First-principles data

r2SCAN run on an NbOI2-type monolayer of NbOI2, at +4% strain along the halogen-bridged axis with the other axis held, relaxed from a polar start (remark: not checked against measurements) finished: cell length along the metal-oxygen chain axis = 3.916 angstrom, lattice constant along the direction of the halogen bridges = 7.852 angstrom, thickness measured from the bottom atomic plane to the top atomic plane = 4.51 angstrom, dimerization, long minus short halogen-bridged metal–metal distance = 1.321 angstrom, 2D in-plane polarization P_in = 127 pC/m, metal-ion effective charge averaged over its polar off-centering = 9.3 e